According to r2SCAN, a neutral Ti-on-Zr antisite in TiZrCN (space group R3m) (28-atom cell) has an average displacement of first-nearest-neighbor atoms away from the defect site of -0.060 Å and a maximum atomic displacement in the host lattice of 0.064 Å.

According to r2SCAN+SOC, the Pd-Au-In compound Pd8AuIn2 (space group No. 12) has a DOS within ~0.4 eV of EF of 0.568 states/eV per atom.

At the PBEsol+DMFT level, the scandium manganese phosphide ScMn4P2 (space group No. 136) shows a calculated band-gap energy of 0.0 eV.

At the HSE06 level, the (001) surface plane of titanium molybdenum carbide Ti3MoC3 (space group No. 63) (6.4 Å thick) (remark: doubtful: it includes the strain energy of another functional's geometry) shows a specific surface energy of 1.9 J/m².

According to PBEsol, the silver copper aluminum telluride AgCuAl2Te4 (space group No. 121) has a hole effective mass (harmonic mean over directions) of 0.205 m_e, a VRH shear modulus G of 20.51 GPa, an aggregate Young's modulus Y (VRH) of 54.65 GPa, an elastic constant C11 of 71.62 GPa and an elastic constant C12 of 46.58 GPa.

At the PET-OMat-S (machine-learned potential) level, the Cu_Ni defect (12-fold site) in Ti-Ni compound Ti5Ni7 (space group No. 164) (1 in every 21 substituted) shows a ΔE_sub of 0.6 eV.

At the r2SCAN+D3(BJ) level, a sheet of In5GaTeSe5 (space group Cm) (2 layers) shows a cleavage energy Ecl of 0.3 J/m².

According to HSE06, the (110) surface plane of Zr-Sn compound Zr8Sn (space group No. 139) (20.4 Å thick) has a DOS within ~0.2 eV of EF of 1.124 states/eV per atom.

At the TM level, a neutral Ge interstitial in AcMoGeO6 (space group P312) (27-atom cell, from the pure elements) (remark: doubtful: it includes the strain energy of another functional's geometry) shows an E_f of 2.2 eV.

According to SevenNet-0 (machine-learned potential), the barium iron rhodium arsenide BaFeRhAs2 (space group No. 119) has a VRH shear modulus G of 21.45 GPa, an aggregate Young's modulus Y (VRH) of 57.10 GPa, an elastic constant C11 of 109.7 GPa, an elastic constant C12 of 46.76 GPa, an elastic constant C13 of 40.63 GPa and an elastic constant C33 of 59.76 GPa.

According to r2SCAN, the As_Si defect in strontium silicide SrSi2 (space group No. 212) (1 in every 16 substituted) has a ΔE_sub of -0.2 eV.

At the r2SCAN+SOC level, a neutral Pd vacancy (site 2 of 2) in TiPd3 (space group I4/mmm) (32-atom cell, Pd-rich) (remark: doubtful: it includes the strain energy of another functional's geometry) shows an E_f of 2.1 eV.

According to r2SCAN, Cs4Li4SeS3 (space group No. 8) has a heat of formation of -1.2 eV/atom.

At the r2SCAN+rVV10 level, the Pd-Cu-Zn compound PdCuZn2 (space group No. 123) shows a DOS within ~0.4 eV of EF of 0.314 states/eV per atom.

According to MACE-MPA-0 (machine-learned potential), the Pb_Ga defect in Sc-Ir-Ga compound ScIrGa (space group No. 62) (1 in every 8 substituted) has a ΔE_sub of 1.7 eV.

At the PBEsol level, a neutral Fe vacancy in ZrFeGa5 (space group P4/mmm) (28-atom cell) shows a DOS within ~0.4 eV of EF of 0.411 states/eV per atom.

At the HSE06 level, the (10-11) surface plane of Nb-Rh compound Nb7Rh6 (space group No. 166) (4.4 Å thick) shows a work function Φ of 4.0 eV.

According to r2SCAN, the Pb_Ge defect in scandium germanide ScGe (space group No. 62) (Pb doping level: 6.25%) has a lattice parameter along the a axis of 7.523 Å, a unit-cell edge length b of 3.781 Å, a unit-cell edge length c of 5.462 Å, an average distance from the dopant site to its 9 nearest neighbors of 2.926 Å and a volume change per atom of 2.019 %.

At the HISS+SOC level, the (100) surface of WNi3 (space group I4/mmm) (8.9 Å film) shows a work function Φ of 5.0 eV.

According to r2SCAN, the neutral V_Au defect (next to 5 Au, 4 In and 1 Sn) in Au-In-Sn compound Au6In2Sn (space group No. 12) (calculated in a cell of 27 atoms) has a DOS within ~0.4 eV of EF of 0.312 states/eV per atom.

At the r2SCAN level, In substituting for Sr in Sr4GeS5 (space group I4) (1 in 16) (remark: doubtful: the cells may differ in a second way, such as a distortion that only some of them made, so their differences needn't come from the stated change) shows a lattice parameter along the a axis of 9.454 Å, a unit-cell edge length c of 5.993 Å, an average distance from the dopant site to its 6 nearest neighbors of 3.010 Å and a volume change per atom of 0.541 %.

According to HSE06, the (10-10) surface plane of Sc-Zn-Bi compound Sc6ZnBi2 (space group No. 189) (20.2 Å thick) has a work function Φ of 3.3 eV.

At the LDA level, the neutral Al_Sb defect (next to 2 Al and 2 In) in ordered In0.75Al0.25Sb (space group No. 5) (48-atom cell, chemical potentials of the pure elements) (remark: doubtful: it includes the strain energy of another functional's geometry) shows an E_f of 1.9 eV.

At the HSE06 level, the (100) surface plane of strontium ruthenium phosphide SrRuP (space group No. 129) (10.0 Å thick) (remark: doubtful: it includes the strain energy of another functional's geometry) shows a specific surface energy of 1.2 J/m².